DFT results

regular Zn-O bond near the a-Al2O3/a-In3GaZn2O8 interface, 0.6 Å into the amorphous In3GaZn2O8 from interface 2, total charge 0, reaction: Zn-O + H2 → Zn-H + H-O; r²SCAN (remark: one path at one site in one model; may include a change elsewhere in the stack; the top is that of the reactants' approach, before the bond breaks; not checked against measurements); ETS relative to neutral site + H2(g): 1.79 eV
amorphous Si2N2O with NH2 (1.7 nm⁻²), OH (3.4 nm⁻²) and NH (3.4 nm⁻²), after adsorption of HF at 5.1 nm⁻², 1.18 nm² surface cell; r2SCAN+rVV10 (remark: a rebuilt layer, which a real surface needn't reach; one patch of a glass that a learned potential made; the starting surface has a lower form); VBM of the upper half of the slab vs. vacuum: -5.99 eV; conduction band minimum of the slab's upper half relative to vacuum: -0.98 eV
rutile (titania), Os-on-Ti substitution, spin-polarized, total moment 1 μB at charge state +3 and 2 μB at charge state +2; r²SCAN (remark: depends on the cell's size; such barriers missed their lab check, and real ones can be far lower); electron capture barrier from Marcus theory (initial charge state +3): 0.27 eV
amorphous Ga2O3, Ga atom (bonded to 4 O; to 5 O without the defect; 2.22 Å from the defect) at an O vacancy holding one H (charge +1; as H on metal; the missing O was bonded to 3 Ga; nearest metals Ga at 1.9 Å, Ga at 2.2 Å, Ga at 2.2 Å, Ga at 3.2 Å and Ga at 3.4 Å); r²SCAN (remark: not checked against measurements; a learned potential made the glass; without the cell's charged background, about 0.2 eV higher per unit of positive charge; with the core hole its sign may differ); Ga 1s binding energy shift without final-state effects, relative to the Ga average in the defect-free film: 0.71 eV; defect-induced initial-state shift in the Ga 1s binding energy of the same atom: 0.74 eV
reaction Ni(CH2CHCH2)(Cp)* → Ni(Cp)* + CH2CHCH2* on Ni/Si-terminated NiSi(111) precovered with 2.6 Si per nm², surface cell area 1.16 nm²; harmonic transition-state theory on r2SCAN+rVV10//rev-vdW-DF2 (remark: the same calculation in rev-vdW-DF2 missed its lab check on clean surfaces' barriers; may be too fast, as any rise to the separated fragments isn't counted); log10 kf(200 °C) in s⁻¹: 9.4; log10 kf(300 °C) in s⁻¹: 10.1; log10 kf(400 °C) in s⁻¹: 10.6
aqueous conversion of [Cu(C8H4O4)(H2O)2]⁻ (T-shaped, singlet, ligand bound by 1 carboxyl O) to [Cu(C8H4O4)(H2O)3]⁻ (tetrahedral, singlet, ligand bound by 1 carboxyl O), balanced by liquid water; ligand, in any protonation state: phthalate; r2SCAN-D4/SMD//B3LYP-D4 with no outer waters (remark: not checked against measurements); standard Gibbs free energy change at 25 °C: 5.3 kJ/mol
the gas-phase ligand exchange BH(CH3)2 + SiH4 → BH2CH3 + SiH3CH3; ωB97X-D3(BJ); molar reaction entropy ΔrS at T = 298 K and p = 1 bar: 8.9 J/(mol K); ZPE correction to ΔH_rxn: 2.6 kJ/mol
hydroxylated α-Al2O3(0001) with a bridging OH density of 15.3 nm⁻², band of the O-H stretch of hydrogen-bonded OH bonded to two Al (the higher in wavenumber of 2 such; 3 modes per cell) at the reacting site after the step O-H* + Si(nPr)Cl3 → O-Si(nPr)Cl2* + HCl, cell area 1.4 nm²; r2SCAN+rVV10 (remark: not checked against measurements; the product may have lower forms); per-cell infrared absorption intensity for light polarized normal to the surface: 200 km/mol